Computed values

Q: What does LC-ωPBE give for a Si dangling bond (backed by two C and one O) near the interface of SiO2 on 3C-SiC(001) (0.7 Å into the 3C-SiC from interface 1, total charge 0, reaction: Si• + H2 → Si-H + H) (remark: one path at one site in one model; the same calculation in HSE06 missed its lab check)?
A: The forward barrier is 0.69 eV, the reverse barrier is 0.14 eV and the reaction energy (final less initial state) is 0.56 eV.